DFT results

Crystal  Symmetry  Method  Result
Na2Ir(OH)6  P-1  r²SCAN+rVV10  hole mass (at 17° from [10−1]) 4.1 m_e; hole mass (at 17° from b) 6.6 m_e
scandium(III) selenide  P-3m1  r²SCAN+rVV10  hole mass (in the ab plane) 1.3 m_e; hole mass (along c) 0.42 m_e
SrTcO3  Pnma  r2SCAN meta-GGA  hole mass (along c) 2.7 m_e; hole mass (along a) 2.7 m_e; hole mass (along b) 3.0 m_e
Na3MoF7  Cm  r²SCAN+U  hole mass (along b) 22 m_e; hole mass (at 15° from c) 25 m_e
Rb2Y2NpO6  C2/m  r2SCAN meta-GGA  hole mass (along b) 11 m_e; hole mass (along a) 32 m_e
La2CuGaS5  Cmc2_1  r2SCAN meta-GGA  hole mass (along a) 0.62 m_e; hole mass (along c) 2.8 m_e; hole mass (along b) 8.5 m_e
CsCoHP3O10  C2  r²SCAN+U  hole mass (along a) 2.5 m_e; hole mass (along b) 2.7 m_e
PrNb3O9  P21/c  r2SCAN meta-GGA  hole mass (along b) 5.7 m_e; hole mass (at 28° from the normal to the bc plane) 8.3 m_e; hole mass (at 10° from [10−1]) 9.5 m_e
K3Ac2BiO6  C2/m  r2SCAN meta-GGA  hole mass (at 5° from [10−1]) 5.0 m_e; hole mass (along b) 8.8 m_e; hole mass (at 4° from [101]) 11 m_e
BaPbMnS3  Cmcm  r²SCAN+rVV10  hole mass (along c) 0.36 m_e; hole mass (along a) 2.0 m_e; hole mass (along b) 2.6 m_e
Rb3Ho2TmO6  C2/m  r2SCAN meta-GGA  hole mass (along a) 1.9 m_e; hole mass (along b) 2.0 m_e; hole mass (normal to the ab plane) 3.5 m_e
LaMoN3  Ama2  r2SCAN meta-GGA  hole mass (along a) 0.45 m_e; hole mass (along b) 4.0 m_e; hole mass (along c) 4.4 m_e
SrLaAgTeSe2  Cmcm  r²SCAN+rVV10  hole mass (along a) 0.27 m_e; hole mass (along c) 1.3 m_e; hole mass (along b) 50 m_e
MgCd2PuO6  R3  r2SCAN meta-GGA  hole mass (in the ab plane) 4.6 m_e
AuSCl5  P2_1/c  r²SCAN+rVV10  hole mass (at 7° from c) 5.0 m_e; hole mass (at 7° from the normal to the bc plane) 9.1 m_e; hole mass (along b) 12 m_e
Sn3(PO4)F3  R3  r2SCAN meta-GGA  hole mass (in the ab plane) 3.3 m_e; hole mass (along c) 5.2 m_e
La2ZnNiO6  C2/m  r²SCAN+U  hole mass (along b) 0.81 m_e; hole mass (at 5° from c) 1.2 m_e; hole mass (at 5° from the normal to the bc plane) 3.4 m_e
CuIn2AsTe2  I-4m2  r²SCAN+rVV10  hole mass (in the ab plane) 0.43 m_e; hole mass (along c) 0.55 m_e
ZnCo3O7  R-3  r²SCAN+U  hole mass (in the ab plane) 6.1 m_e; hole mass (along c) 8.7 m_e
BaYCuS3  Cmcm  r2SCAN meta-GGA  hole mass (along a) 0.56 m_e; hole mass (along c) 1.5 m_e; hole mass (along b) 2.3 m_e
rubidium tellurate  C2/m  r2SCAN meta-GGA  hole mass (at 6° from a) 5.5 m_e; hole mass (at 6° from the normal to the ab plane) 11 m_e; hole mass (along b) 16 m_e
Pb2VOF6  C2/c  r²SCAN+U  hole mass (at 9° from the normal to the bc plane) 8.9 m_e; hole mass (at 9° from c) 24 m_e
BaSrMgS3  Pnma  r²SCAN+rVV10  hole mass (along c) 0.66 m_e; hole mass (along a) 1.7 m_e; hole mass (along b) 2.7 m_e
CsPb2PdBr8  P-1  r²SCAN+rVV10  hole mass (at 9° from [01−1]) 5.8 m_e; hole mass (at 18° from [011]) 7.7 m_e; hole mass (at 13° from the normal to the bc plane) 13 m_e